DFT results

hexagonal GaNiPtSc (P6_3mc) / PBEsol / B_0 149 GPa
tetragonal Cu4Ni (I4/mmm) / EAM (force field) / B_0 145 GPa
monoclinic Al2ScCa2Se6 (C2) / PBEsol / B_0 52 GPa
trigonal CuCo9Ru4 (P3m1) / PBEsol / B_0 261 GPa